First-principles data

interstitial H in amorphous In-Si oxide (In:Si = 14:1) | HSE (remark: a learned potential made the glass; not checked against measurements; the RPA puts such levels lower in energy; some of its traps are shallow in r2SCAN, and may ionise in a larger cell) | std. dev. over samples of the +1/-1 transition energy level, most stable site for each charge 0.14 eV
hydrogen interstitial (H_i) in a-In-Hf-Zn-O with In:Hf:Zn = 3:1:2 | DD-PBE0 (remark: a learned potential made the glass; not checked against measurements; some of its traps are shallow in r2SCAN, and may ionise in a larger cell) | std. dev. over samples of the +1/-1 transition energy level, most stable site for each charge 0.21 eV